Calculated properties

Within PBEsol on HSE06 geometries, the La<sub>Zr</sub>–La<sub>Zr</sub> pair in baddeleyite (ZrO<sub>2</sub>) (charge -1, spin 1/2, about C1 symmetry, nucleus: Zr with 7 O at 2.07 to 2.20 Å, 2.18 Å from the atom with the most spin) (remark: this charge is never the stable one; the sign means little, as η is near 1) is found to have a quadrupole coupling eQVzz/h of ⁹¹Zr of -24.8 MHz.
The Sr<sub>Hf</sub>–C<sub>O</sub> pair in HfZrO<sub>4</sub> [Pc] (polar orthorhombic phase, Hf and Zr in alternate (001) planes, charge +1, spin 1/2, on the O site with 2 Hf and 2 Zr at a mean 2.19 Å, about C1 symmetry, nucleus: Zr with 7 O at 2.01 to 2.31 Å, 3.26 Å from the atom with the most spin) was studied in r2SCAN on HSE06 geometries (remark: this charge is never the stable one), where its quadrupole coupling eQVzz/h of ⁹¹Zr equals -41.4 MHz and its net spin on the atom (in its Voronoi cell) equals 0.013 electrons.
Within PBEsol on HSE06 geometries, the Zr<sub>Al</sub>–Sc<sub>Al</sub> pair in AlN (charge -1, spin 1, about Cs symmetry, nucleus: Zr with 5 N at 2.09 to 2.71 Å, part of the defect and with the most spin) (remark: not checked against measurements) is found to have a quadrupole coupling eQVzz/h of ⁹¹Zr of -29.0 MHz.
Within hybrid DFT (HSE06), the Zr<sub>Hf</sub>–Ca<sub>Hf</sub> pair in monoclinic HfO<sub>2</sub> (charge -1, spin 1/2, about C1 symmetry, nucleus: Zr with 7 O at 1.95 to 2.30 Å, part of the defect, 3.83 Å from the atom with the most spin) (remark: this charge is never the stable one; the sign means little, as η is near 1) is found to have a quadrupole coupling eQVzz/h of ⁹¹Zr of -32.3 MHz and a field-gradient asymmetry η of 0.98.
Within DD-PBE0 on HSE06 geometries, Ca on Al's site next to Zr on Al's site in alpha-Al2O3 [R-3c] (charge +2, spin 1, about C1 symmetry, nucleus: Zr with 6 O at 2.00 to 2.10 Å, part of the defect, 5.35 Å from the atom with the most spin) is found to have a quadrupole coupling eQVzz/h of ⁹¹Zr of -27.7 MHz and a net spin on the atom (in its Voronoi cell) of 0.000 electrons.
Within PBEsol on HSE06 geometries, a vacancy of O next to a vacancy of Si in ZrSiO4 [I41/amd] (charge -3, spin 1/2, about Cs symmetry, nucleus: Zr with 7 O at 2.00 to 2.36 Å, 3.71 Å from the atom with the most spin) (remark: not checked against measurements; the sign means little, as η is near 1) is found to have a quadrupole coupling eQVzz/h of ⁹¹Zr of -43.9 MHz.